Zn5TeSe4 (Immm) by optB86b-vdW (remark: doubtful: it includes the strain energy of another functional's geometry) => ΔE_f -0.37 eV per atom
RbAuTe (P63/mmc) by HSE06 hybrid DFT => ΔE_f -0.75 eV per atom
GaAl6P4As3 (R3m) by DFT (PBEsol) => ΔE_f -0.48 eV per atom
TiCu2Al (P4mm) by HSE06 hybrid DFT (remark: doubtful: it includes the strain energy of another functional's geometry) => ΔE_f -0.18 eV per atom
TaSnPtS6 (Cm) by r²SCAN+rVV10 => ΔE_f -0.72 eV per atom
Ta6MoW3 (Amm2) by r2SCAN meta-GGA => ΔE_f -0.11 eV per atom
LaScNi2Al4 (Amm2) by r²SCAN-L (remark: doubtful: it includes the strain energy of another functional's geometry) => ΔE_f -0.58 eV per atom
NbWB2 (Amm2) by DFT-LDA => ΔE_f -0.65 eV per atom